Simulation summary

* CH2NC(ads) → CHNC(ads) + H(ads) on CoSi(100) with mixed Co/Si termination: optB88-vdW//rev-vdW-DF2 (remark: not checked against measurements) reaction energy relative to isolated adsorbed species, without coadsorbate interactions 0.36 eV
* hydroxylated monoclinic HfO2(-111), with 2.3 terminal OH and 2.3 bridging OH per nm², surface Hf atom (bonded to 6 O, and to F of the adsorbate; 1.6 Å below the adsorbate-free surface's top heavy atom; one of 2 alike) beside intact adsorbed HfF4, coverage 0.76 per nm²: r²SCAN ΔSCF on r²SCAN+rVV10 geometries (remark: its lab check passed, but had no case like this; less sure for a transition metal in a compound) Hf 4f7/2 binding energy shift relative to the substrate peak 0.26 eV, initial-state term of ΔEB(Hf 4f7/2) relative to the substrate line 0.05 eV, Hf 4f7/2 final-state shift vs. the substrate line 0.21 eV
* gas-phase reaction ZnMe(acac) → Zn(acac) + Me, acac: acetylacetonato: PBE0-D3(BJ) interatomic distance from zinc to the carbon atom of the leaving ligand in the reactant 1.929 Å, Σ(Wiberg-Mayer bond orders) to the leaving ligand 0.66, compliance-based force constant of the bond that breaks 228 N/m, QTAIM charge of the leaving ligand in the reactant -0.38 e, ΔE_elec for dissociation into unrelaxed fragments 350 kJ/mol
* reaction of liquid water with Si(GeH3)(SiH3)(OH)-H (a cluster model of SiGe) that breaks the Si-H bond, direct mechanism in pure water, no adduct, 3 extra explicit H2O: r²SCAN-D4/SMD//B3LYP-D4 (remark: this method missed its lab check; the change with temperature is unreliable) decadic logarithm of the Eyring–Polanyi rate per bond in s⁻¹ at 80 °C in neat water -1.3, decadic logarithm of the Eyring–Polanyi rate per bond in s⁻¹ at 160 °C in neat water -0.2